NpIrSn [P-62m], Sb substituting for Sn, 1 in 9
functional: PBEsol
lattice constant a: 7.307 Å
lattice constant c: 3.972 Å
doped-site bond distance d_avg, averaged over the 4 nearest neighbours: 2.741 Å
change in average atomic volume: 0.111 %

LaAuS2 [Pnnm, orthorhombic], Cl atom occupying a S lattice site (ClS), site fraction 1/16
functional: r2SCAN
lattice constant a: 6.120 Å
unit-cell edge length b: 7.512 Å
lattice constant c: 4.461 Å
mean nearest-neighbor distance dNN of the dopant site: 2.372 Å
change in average atomic volume: -0.415 %

MgSc2SnO6, (10-10) film, about 9 Å thick (on the ordered crystal's own axes)
functional: PBEsol
lattice constant a: 3.358 Å
unit-cell edge length b: 12.56 Å
average nearest-neighbour interatomic distance: 1.996 Å
geometric thickness (center to center of the outermost atoms): 7.527 Å

BaSrAgSb [F-43m]
functional: r2SCAN
lattice constant a: 8.140 Å

Ti5Ru2C3 [R-3m, rhombohedral]
functional: r2SCAN
lattice constant a: 3.010 Å
lattice constant c: 46.34 Å

Ga2Te5 (digallium pentatelluride) [I4/m, tetragonal], Pt atom occupying a Te lattice site (PtTe) (4-fold site), site fraction 1/20
functional: HSE06
lattice constant a: 8.043 Å
lattice constant c: 6.921 Å
doped-site bond distance d_avg, averaged over the 4 nearest neighbours: 2.643 Å
change in average atomic volume: -1.951 %

HfPdCuSi2 [I-4m2, tetragonal]
functional: r2SCAN
lattice constant a: 3.778 Å
lattice constant c: 10.36 Å
calculated density: 9.086 g cm⁻³
average nearest-neighbour interatomic distance: 2.442 Å
shortest nearest-neighbor distance: 2.267 Å

LaB3O6 [C2/c], P substituting for O (site 1 of 3), 1 in 36
functional: HSE06
lattice constant a: 10.26 Å
unit-cell edge length b: 8.201 Å
lattice constant c: 6.782 Å
doped-site bond distance d_avg, averaged over the 2 nearest neighbours: 1.928 Å
change in average atomic volume: 4.367 %

TiFe6Sn6 [P6/mmm, hexagonal]
functional: r2SCAN
remark: not the ground state
lattice constant a: 5.319 Å
lattice constant c: 8.936 Å

YCuSe2 [P2_1/c, monoclinic], Hf atom occupying an Y lattice site (HfY), site fraction 1/8
functional: r2SCAN
lattice constant a: 6.547 Å
unit-cell edge length b: 7.249 Å
lattice constant c: 7.070 Å
doped-site bond distance d_avg, averaged over the 11 nearest neighbours: 3.030 Å
change in average atomic volume: -1.312 %

Rb2ZrBr6 [I4/m], Ba substituting for Rb, 1 in 8
functional: r2SCAN
lattice constant a: 7.512 Å
lattice constant c: 11.03 Å
doped-site bond distance d_avg, averaged over the 12 nearest neighbours: 3.699 Å
change in average atomic volume: -0.669 %

V3Ga2N [P4_132, cubic], F atom occupying a N lattice site (F_{N}), site fraction 1/4
functional: r2SCAN
lattice constant a: 6.607 Å
doped-site bond distance d_avg, averaged over the 6 nearest neighbours: 2.216 Å
change in average atomic volume: 2.315 %

MgCdI4 [R-3m, rhombohedral], Cu atom occupying a Cd lattice site (CuCd), site fraction 1/4
functional: r2SCAN+D3(BJ)
lattice constant a: 4.175 Å
lattice constant c: 41.39 Å
doped-site bond distance d_avg, averaged over the 6 nearest neighbours: 2.865 Å
change in average atomic volume: -1.524 %

KNaEuNbO5 [P4/nmm, tetragonal]
functional: PBEsol
lattice constant a: 5.649 Å
lattice constant c: 8.220 Å
calculated density: 4.899 g cm⁻³
average nearest-neighbour interatomic distance: 2.112 Å
shortest nearest-neighbor distance: 1.845 Å

LaAg2Al2 [P4/nmm, tetragonal]
functional: r2SCAN
lattice constant a: 4.447 Å
lattice constant c: 10.80 Å
calculated density: 6.357 g cm⁻³
average nearest-neighbour interatomic distance: 2.764 Å
shortest nearest-neighbor distance: 2.577 Å

AgCuHgGeTe4 [I-4], In substituting for Ge, 1 in 4
functional: r2SCAN
lattice constant a: 6.312 Å
lattice constant c: 12.34 Å
doped-site bond distance d_avg, averaged over the 4 nearest neighbours: 2.792 Å
change in average atomic volume: 1.019 %

Ga2AlN3 [Cc, monoclinic]
functional: r2SCAN
lattice constant a: 9.471 Å
unit-cell edge length b: 5.469 Å
lattice constant c: 6.014 Å

Ba3Ca [C2/m, monoclinic]
functional: r2SCAN
lattice constant a: 8.787 Å
unit-cell edge length b: 8.793 Å
lattice constant c: 13.26 Å

SiP (silicon monophosphide), atomically thin sheet
functional: r2SCAN
lattice constant a: 3.533 Å
geometric thickness (center to center of the outermost atoms): 4.308 Å

TaNbRu4Co2 [P4/mmm, tetragonal]
functional: r2SCAN
lattice constant a: 3.795 Å
lattice constant c: 7.564 Å

MgPbSnS3 [P3m1, trigonal], Ge atom occupying a Sn lattice site (GeSn), site fraction 1/4
functional: r2SCAN
lattice constant a: 3.980 Å
lattice constant c: 10.03 Å
doped-site bond distance d_avg, averaged over the 6 nearest neighbours: 2.883 Å
change in average atomic volume: -0.406 %

Mo2V2S5Te3 [P3m1, trigonal], Sb atom occupying a Te lattice site (Sb_{Te}) (site 1 of 3), site fraction 1/9
functional: r2SCAN+rVV10
lattice constant a: 3.298 Å
lattice constant c: 26.00 Å
doped-site bond distance d_avg, averaged over the 3 nearest neighbours: 2.783 Å
change in average atomic volume: -0.591 %

Pb7Se4Te3 [Cm, monoclinic]
functional: PBEsol
lattice constant a: 7.644 Å
unit-cell edge length b: 4.419 Å
lattice constant c: 25.38 Å

ScPtCu [I4mm]
functional: r2SCAN
lattice constant a: 3.389 Å
lattice constant c: 8.354 Å
calculated density: 10.51 g cm⁻³
average nearest-neighbour interatomic distance: 2.733 Å
shortest nearest-neighbor distance: 2.725 Å